Simulation summary

Within MACE-MPA-0 (machine-learned potential), tetragonal TiHfCaBaO6 (I-4, no. 82) ((001) in-plane biaxial strain of -3%) is found to have a volume of 12.7 Å³/atom. Within DFT-PBE, α-iron is found to have a lattice constant a of 2.837 Å, a density of 8.126 g/cm³ and a mean distance to the nearest neighbour of 2.457 Å. When it is measured, a = 2.86 Å (α, bcc, 293 K) and the density is 7.87 g/cm³ (α, bcc, 298 K). monoclinic titanium aluminide (TiAl) (P2/m, no. 10) (shear strain of +4.5% between the [001] and [010] directions) was studied in DFT-PBEsol, where its mean distance to the nearest neighbour equals 2.679 Å, its shortest distance from Ti to its first shell of neighbours equals 2.720 Å and its longest distance from Ti to its first shell of neighbours equals 3.276 Å. Within DFT (r2SCAN), monoclinic Mg2GeSiN4 (Pc, no. 7) (under 2.5 GPa pressure) is found to have a static dielectric constant of 8.3. tetragonal Ba2TiSnO6 (barium titanium tin oxide) (P4/mmm, no. 123) ((110) in-plane biaxial strain of -3%) was studied in DFT-PBE, where its lattice constant a equals 4.097 Å, its lattice constant c equals 7.951 Å, its density equals 6.694 g/cm³, its mean distance to the nearest neighbour equals 2.162 Å, its shortest distance from Ti to its first shell of neighbours equals 1.916 Å and its longest distance from Ti to its first shell of neighbours equals 2.048 Å. tetragonal BaPbSn2O6 (barium lead tin oxide) (P4/mmm, no. 123) ((001) in-plane biaxial strain of -0.8%) was studied in DFT-PBE, where its lattice constant a equals 4.126 Å, its lattice constant c equals 8.352 Å, its density equals 7.918 g/cm³, its mean distance to the nearest neighbour equals 2.239 Å, its shortest distance from Sn to its first shell of neighbours equals 2.063 Å and its longest distance from Sn to its first shell of neighbours equals 2.112 Å. orthorhombic Ta2VC3 (tantalum vanadium carbide) (Immm, no. 71) ((100) in-plane biaxial strain of +0.75%) was studied in PET-OMat-S (machine-learned potential), where its volume equals 10.7 Å³/atom. Within DFT-PBEsol, tetragonal ZrHfGe2O8 (I-4m2, no. 119) is found to have a hole mass (harmonic mean over directions) of 2.330 m_e, a shear modulus (Hill average) of 87.00 GPa, a Young's modulus (Hill average) of 229.2 GPa, an elastic constant C11 of 364.6 GPa and an elastic constant C12 of 80.13 GPa. Within DFT (r2SCAN), cubic W-Fe-Al compound WFe2Al (Fm-3m, no. 225) (remark: not the ground state) is found to have a largest spin moment on one atom of 0.662 μB. Ni2In-type dicobalt germanide (under 4 GPa pressure) was studied in DFT-PBE, where its density of states within about 0.2 eV of the Fermi level equals 1.076 states/eV per atom. monoclinic Ru5GeSi2 (P2/m, no. 10) ((100) in-plane biaxial strain of -2%) was studied in DFT-PBE, where its longest distance from Ru to its first shell of neighbours equals 3.093 Å and its strain normal to the (100) plane equals 2.861 %. LaVZn2 (P4/mmm) was studied in DFT-PBEsol (remark: not the ground state), where its density equals 7.098 g/cm³, its mean distance to the nearest neighbour equals 2.732 Å, its lattice constant a equals 3.302 Å, its lattice constant c equals 6.879 Å and its mean distance from the V site to its 8 nearest neighbours equals 2.658 Å. Within DFT-PBE, cubic cobalt monosilicide (CoSi) (Pm-3m, no. 221) (fixed RuSi cell) is found to have a magnetic moment of 0.41 μB/atom. Within DFT-PBE, monoclinic MgHfTa2O8 (magnesium hafnium tantalum oxide) (P2, no. 3) is found to have a hole mass (harmonic mean over directions) of 2.232 m_e. orthorhombic La2YAl3O9 (lanthanum yttrium aluminum oxide) (Cmmm, no. 65) ((001) in-plane biaxial strain of +3%) was studied in RPBE, where its calculated band gap equals 2.81 eV. Within HSE06@PBE, HfZrO4 (P21) (-1.6% biaxial strain in the (100) plane) is found to have a calculated smallest direct gap of 5.683 eV. Within DFT (r2SCAN), Ru5Si3 (P63/mcm) is found to have a calculated band gap of 0.00 eV. Within DFT-PBEsol, Mn4N (Pm-3m) (+2.4% biaxial strain in the (111) plane, other dimensions held) (remark: doubtful) is found to have a mean distance to the nearest neighbour of 2.023 Å, a shortest distance from Mn to its first shell of neighbours of 1.872 Å and a longest distance from Mn to its first shell of neighbours of 2.668 Å. tetragonal KScRu2O6 (potassium scandium ruthenium oxide) (I-42m, no. 121) was studied in WC, where its formation energy equals -1.74 eV/atom. orthorhombic zinc indate (ZnIn2O4) (Pnma, no. 62) (uniaxially strained by +2.4% along [100], zero transverse strain) was studied in DFT-PBEsol, where its electron effective mass equals 0.21 m_e. Within optB88-vdW, Zr4Al2CN (P-3m1) (-1.2% biaxial strain in the (0001) plane) is found to have a density of states within about 0.2 eV of the Fermi level of 0.383 states/eV per atom. Within DFT-PBE, trigonal Pb2Ge5Si5 (P3m1, no. 156) is found to have a volume of 25.1 Å³/atom. Within DFT-PBEsol, rhombohedral MnBO3 (R-3, no. 148) is found to have a density of 4.329 g/cm³, a mean distance to the nearest neighbour of 1.506 Å, a lattice constant a of 4.585 Å, a lattice constant c of 14.38 Å and a mean distance from the Mn site to its 6 nearest neighbours of 2.007 Å. trigonal copper indium diselenide (CuInSe2) (P3m1, no. 156) ((0001) in-plane biaxial strain of +2%) was studied in DFT-PBEsol, where its lowest optical phonon at the zone centre (negative if imaginary) equals 32.79 cm⁻¹.